DFT results

inverse weberite ZnFeF5·2H2O by r2SCAN+U → energy separation to the next valence band of the same spin 0.06 eV
NiCu2F6 (C2/c, No. 15) by r2SCAN+U → energy separation to the next valence band of the same spin 0.02 eV